First-principles data

r²SCAN+rVV10 run on amorphous Al2O3 surface with an OH density of 7.2 nm⁻², reaction Mo(CO)6 → Mo(CO)5* + CO at a full inhibitor layer of bis(dimethylamino)dimethylsilane (bound by SiMe2(NMe2)2 + H* → SiC4H12N* + C2H7N; 1.8 per nm²), less one molecule per cell,, 1.11 nm² cell (remark: an unconfirmed saddle; one patch of a glass that a learned potential made; the slab has a lower form) finished: transition-state Mo–O distance (reacting atoms) = 2.66 Å, transition-state Mo–C distance (reacting atoms) = 2.62 Å
r²SCAN+rVV10 run on amorphous SiO2 surface with an OH density of 4.1 nm⁻², reaction Mo(CO)6 → Mo(CO)5* + CO at a full inhibitor layer of 1,3-dimethylimidazol-2-ylidene (bound by IMe + H* → C5H9N2*; 0.7 per nm²), 1.45 nm² cell (remark: an unconfirmed saddle; one patch of a glass that a learned potential made; the slab has a lower form) finished: transition-state Mo–O distance (reacting atoms) = 2.64 Å, transition-state Mo–C distance (reacting atoms) = 2.64 Å